When InN2Sc (P3m1, trigonal) ((4+4) SL) is calculated with PBEsol, the cell volume per atom is 14.4 Å³ per atom.
When CdO2Zn (P4/mmm, tetragonal) is calculated with SevenNet-l3i5 (machine-learned potential), the cell volume per atom is 12.2 Å³ per atom.
When S2Se2SnZr (Cm, monoclinic) ((1+1) SL) is calculated with r²SCAN+D3(BJ), the cell volume per atom is 24.7 Å³ per atom.
We ran r2SCAN on InBNAs (R3m) and found that its cell volume per atom is 14.9 Å³ per atom.
When CoFeNi (Pmm2, orthorhombic) ((1+1) SL) is calculated with r2SCAN, the cell volume per atom is 11.1 Å³ per atom.
When SiSn (P-6m2, hexagonal) is calculated with PBEsol, the cell volume per atom is 26.8 Å³ per atom.
When C2Ge4Si4SnZr (Pmm2, orthorhombic) ((1+1) SL) is calculated with PBE, the cell volume per atom is 19.4 Å³ per atom.
When MoS2SeTeW (P3m1, trigonal) ((1+1) SL) is calculated with PBE+D3(BJ), the cell volume per atom is 19.4 Å³ per atom.
We ran SevenNet-0 (machine-learned potential) on B2FeMn (Pmc2_1, orthorhombic) and found that its cell volume per atom is 8.2 Å³ per atom.
When CdSSeZn (R3m, rhombohedral) is calculated with PET-OMat-S (machine-learned potential), the cell volume per atom is 24.9 Å³ per atom.
When GaN6Sc4Y (P2/m, monoclinic) ((1+1) SL) is calculated with LDA, the cell volume per atom is 11.1 Å³ per atom.
We ran PBEsol on CN2NbTa2 (Amm2, orthorhombic) and found that its cell volume per atom is 11.4 Å³ per atom.